Au-Ag-Pd-In compound Au₂Ag₃Pd₃In₂ (space group Pm) by PW91 (remark: doubtful: it includes the strain energy of another functional's geometry) -> mixing energy relative to AuAg₃In and AuPd₃In in the R3m structure -25.18 meV atom⁻¹